DFT results

LDA run on AlB₃N₄ (space group Pmm2), under 4 GPa finished: mean atomic volume = 9.1 Å3/atom
r2SCAN run on IrAgCu (space group P3m1) (remark: doubtful: it includes the strain energy of another functional's geometry) finished: E_form = 0.19 eV per atom
PBEsol run on CdInAlO₄ (space group R3m) finished: cell parameter a = 3.321 Å, unit-cell parameter c = 27.00 Å, density = 6.148 g cm⁻³, average nearest-neighbor distance = 1.997 Å
PBEsol run on HfTaNb₂C₄ (space group C2/m) finished: cell parameter a = 10.52 Å, unit-cell edge length b = 3.168 Å, unit-cell parameter c = 5.489 Å, density = 10.94 g cm⁻³, average nearest-neighbor distance = 2.226 Å, conventional-cell β = 100.0 °
PBEsol run on VCo₂NiSi₈ (space group P4/mmm), under 4 GPa finished: cell parameter a = 5.188 Å, unit-cell parameter c = 5.838 Å, density = 4.779 g cm⁻³, average nearest-neighbor distance = 2.301 Å, average V-site bond length (8 nearest neighbors) = 2.418 Å
r2SCAN run on YAgSTe (space group Pmm2), -1% (001) biaxial strain finished: maximum first-shell Ag–neighbour separation r_max = 2.881 Å, out-of-plane strain normal to (001) = 1.008 %
PBE run on LuBr2 (space group Fm-3m) finished: mean atomic volume = 27.4 Å3/atom
PBEsol run on Fe₂Co₃Ni₃ (space group P4mm), under uniaxial strain of -0.75% in the [110] direction finished: cell parameter a = 3.472 Å, unit-cell parameter c = 6.986 Å, density = 9.163 g cm⁻³, average nearest-neighbor distance = 2.444 Å, shortest Fe–neighbor distance in the first coordination shell = 2.441 Å, maximum first-shell Fe–neighbour separation r_max = 2.483 Å